Computed values

Formula	Theory	Remark	Segregation energy from the same defect in bulk MoSi2 (negative if bound) [eV]
diffusion of the Mo vacancy along the (211) twin boundary in C11b MoSi2	r2SCAN	not checked against measurements	-0.70